Calculated properties

## Ti₆In₂N in P4/mmm, no. 123, Ga incorporated on the In sublattice, site fraction 1/8
DFT-PBEsol results
density of states within about 0.4 eV of the Fermi energy: 1.108 states/eV per atom

## VMo₇ in P4/mmm, no. 123, W incorporated on the Mo sublattice (site 2 of 4), site fraction 1/28
DFT-r2SCAN results
density of states within about 0.4 eV of the Fermi energy: 0.518 states/eV per atom

## TiNiCu4Al2 in Pmmm, Ge substituting for Al (next to 2 Al, 8 Cu and 2 Ti), under +1% of biaxial strain in the (010) plane ({100} on the underlying tetragonal axes), 12.5% Ge
DFT-PBEsol results
density of states within about 0.4 eV of the Fermi energy: 0.576 states/eV per atom

## NbSn2PtTe7Se in Pm
SCAN results
density of states within about 0.4 eV of the Fermi energy: 0.453 states/eV per atom

## MoReS2Te2 in Imm2, neutral Te-on-S antisite (next to 2 Mo and 1 Re), 24-atom cell
LAK results
density of states within about 0.4 eV of the Fermi energy: 0.401 states/eV per atom

## ordered Ge₀.₅Si₅.₅C in Cm, no. 8, neutral Si vacancy (site 11 of 11), 28 atoms/cell
optB88-vdW results
density of states within about 0.4 eV of the Fermi energy: 0.154 states/eV per atom

## Hf₄BiAsP₂ in P-6m2, no. 187
DFT-PBEsol results
density of states within about 0.4 eV of the Fermi energy: 0.281 states/eV per atom

## Ba₂Au₄In₃Sb in C222, no. 21, Cd incorporated on the In sublattice (5-fold site), site fraction 1/9
DFT-HSE06 results
density of states within about 0.4 eV of the Fermi energy: 0.424 states/eV per atom

## MgNi9Ge2 in P4/mmm, neutral Ge vacancy, 48-atom cell
DFT-PBEsol results
density of states within about 0.4 eV of the Fermi energy: 1.015 states/eV per atom
spin polarization around the Fermi energy: -26.13 %
net spin magnetisation per cell: 8.859 μB
highest spin moment of any atom: 0.406 μB

## PuGe3 in P4/mmm, La substituting for Pu, 1 in 8
DFT-PBEsol results
density of states within about 0.4 eV of the Fermi energy: 1.124 states/eV per atom
spin polarization around the Fermi energy: 9.77 %
net spin magnetisation per cell: 5.072 μB
highest spin moment of any atom: 4.598 μB

## TaNbMoP3 in P3m1, N substituting for P (next to 3 Nb and 3 Ta), 1 in 12
MS1 results
density of states within about 0.4 eV of the Fermi energy: 0.343 states/eV per atom

## Hf2GaAl3 in R-3m, Sc substituting for Hf, 1 in 8
DFT-PBEsol results
density of states within about 0.4 eV of the Fermi energy: 0.367 states/eV per atom

## Hf₂Zr₂NbS₁₀ in P3m1, no. 156, Se incorporated on the S sublattice (site 4 of 10), site fraction 1/30
rMS-RPBEl results
density of states within about 0.4 eV of the Fermi energy: 0.205 states/eV per atom

## PtZn₂Al in P6₃/mmc, no. 194, Si incorporated on the Al sublattice, site fraction 1/8
DFT-PBEsol results
density of states within about 0.4 eV of the Fermi energy: 0.204 states/eV per atom

## HfTaIr₆ in Fm-3m, no. 225
sX-LDA results
density of states within about 0.4 eV of the Fermi energy: 0.382 states/eV per atom

## ScCuB in Cmcm, no. 63, neutral Cu vacancy, 30 atoms/cell
DFT-HSE06 results
density of states within about 0.4 eV of the Fermi energy: 0.268 states/eV per atom

## La₃NiIr₂Zn₃ in P-62m, no. 189
DFT-PBEsol results
density of states within about 0.4 eV of the Fermi energy: 0.574 states/eV per atom
energy of mixing ΔE_mix (reference states: LaIrZn and LaNiZn, both in space group P-62m): -15.96 meV atom⁻¹

## B8 aluminum arsenide, Pb incorporated on the Al sublattice, site fraction 1/18
SCAN results
density of states within about 0.4 eV of the Fermi energy: 0.203 states/eV per atom

## La₃Rh₉P₂ in P-3m1, no. 164, S incorporated on the P sublattice, site fraction 1/4
DFT-PBEsol results
density of states within about 0.4 eV of the Fermi energy: 0.564 states/eV per atom

## Y3RhPd2In2Sn in Cm
v2-sregTM results
density of states within about 0.4 eV of the Fermi energy: 0.650 states/eV per atom

## Heusler FeCo2Ge in Fm-3m, Zr substituting for Fe, 1 in 8
rMS-RPBEl results
density of states within about 0.4 eV of the Fermi energy: 0.564 states/eV per atom
spin polarization around the Fermi energy: -33.81 %
net spin magnetisation per cell: 43.94 μB
highest spin moment of any atom: 3.026 μB

## Ag₁₂Ga₃Sn in P4/mmm, no. 123, Pb incorporated on the Ga sublattice (site 2 of 2), site fraction 1/6
optB86b-vdW results
density of states within about 0.4 eV of the Fermi energy: 0.318 states/eV per atom

## BaMg₂Au₄Zn in R-3m, no. 166, Al incorporated on the Mg sublattice, doped with 25% aluminum
vdW-DF3-opt2 results
density of states within about 0.4 eV of the Fermi energy: 0.392 states/eV per atom

## PtNiAgAl₃ in P3m1, no. 156
vdW-DF3-opt1 results
density of states within about 0.4 eV of the Fermi energy: 0.362 states/eV per atom

## Co₂Al₅ in P6₃/mmc, no. 194, Mn incorporated on the Al sublattice (next to 6 Al and 6 Co), site fraction 1/20
DFT-r2SCAN results
density of states within about 0.4 eV of the Fermi energy: 0.303 states/eV per atom
spin polarization around the Fermi energy: 4.75 %
net spin magnetisation per cell: 3.987 μB
highest spin moment of any atom: 3.236 μB

## InGa₄PSb₄ in R3m, no. 160, neutral Ga self-interstitial, 30 atoms/cell
r²SCAN+SOC results
density of states within about 0.4 eV of the Fermi energy: 0.177 states/eV per atom

## Ti₃Mo₂Co in P4/mmm, no. 123, neutral Mo vacancy, 24 atoms/cell
DFT-PBEsol results
density of states within about 0.4 eV of the Fermi energy: 1.081 states/eV per atom
spin polarization around the Fermi energy: -0.63 %
net spin magnetisation per cell: 0.817 μB
highest spin moment of any atom: 0.381 μB

## Ca₅Ge₃ in I4/mcm, no. 140
TM results
density of states within about 0.4 eV of the Fermi energy: 0.529 states/eV per atom

## Ti₄W₄C₅ in R3m, no. 160, Zr incorporated on the Ti sublattice (3-fold site), site fraction 1/8
DFT-PBEsol results
density of states within about 0.4 eV of the Fermi energy: 0.459 states/eV per atom

## CaCuBN in P4/nmm, no. 129, neutral B vacancy, 32 atoms/cell
DFT-HSE06 results
density of states within about 0.4 eV of the Fermi energy: 0.210 states/eV per atom

## InSb₅Te₉ in P1, no. 1, neutral Te vacancy (site 3 of 9), 30 atoms/cell
rVV10 results
density of states within about 0.4 eV of the Fermi energy: 0.310 states/eV per atom

## Ti₄GaC₃ MAX phase, N incorporated on the C sublattice (site 2 of 2), doped with 16.7% nitrogen
vdW-DF2 results
density of states within about 0.4 eV of the Fermi energy: 0.339 states/eV per atom